Computed values

crystal & symmetry & functional & calculated band gap [eV] \\
\hline
SrMg$_{2}$Au$_{2}$Si$_{2}$ & No. 166 & HSE & 0.00 \\